First-principles data

Q: What does LAK on r²SCAN geometries give for an O atom (bonded to 2 In and 2 Zn; 3.12 Å from the defect) at an O vacancy holding one H (charge -1; as H on metal; the missing O was bonded to 1 In and 3 Zn; nearest metals Zn at 1.8 Å, Zn at 2.0 Å, Zn at 2.2 Å, In at 2.7 Å and Zn at 3.0 Å) in amorphous InZnO_x (In/Zn = 1/5) (remark: such values missed their lab check; a learned potential made the glass; it may ionize in a larger cell; metals trap two of the electrons, and in HSE06 such forms are almost never as stable as charge +1; includes a lasting rearrangement of the glass)?
A: The ¹⁷O QCC (C_Q) is 2.30 MHz.

Task: estimate the BEEF-vdW on rev-vdW-DF2 geometries result for an ordered monolayer of the carboxylic acid C5H10O2 (R-COOH → RCOO* + ½ H2, R = butyl) on bare NiAl(110) (remark: not checked against measurements; a small difference, which magnifies errors).
Answer: differential reaction energy per molecule from 3.46 to 4.33 molecules/nm² (negative = favorable) -2.1 eV